{"compound": "NiGe", "space_group": "P4/nmm", "method": "DFT (r2SCAN)", "theoretical E_g [eV]": 0.00}